Calculated properties

HISS predicts that HfNb2Te6 (#162) (remark: doubtful: it includes the strain energy of another functional's geometry) has an enthalpy of mixing ΔH_mix from the P-3m1 end members HfTe2 and NbTe2 of 47.81 meV atom⁻¹.